First-principles data

1. VRh [Cmmm], (001) biaxial strain, ε = -2%: WC density of states within about 0.2 eV of the Fermi level 0.747 states/eV per atom, mean Fermi velocity 2.635 10⁵ m/s
2. Ti₂VPtN [P4/mmm], (110) biaxial strain, ε = -1.5%: vdW-DF-C09 density of states within about 0.2 eV of the Fermi level 0.649 states/eV per atom, energy relative to the unstrained cell 8.346 meV/atom, mean in-plane stress, positive in tension -7.181 GPa
3. Hf5TaSiC3 [P3m1]: PBEsol density of states within about 0.2 eV of the Fermi level 0.477 states/eV per atom
4. RhGe [Pnma]: r2SCAN density of states within about 0.2 eV of the Fermi level 0.454 states/eV per atom